Computed values

r2SCAN+U run on Ba1 Co1 Lu2 O5 (Pnma) finished: cell volume per atom = 13.2 Å3/atom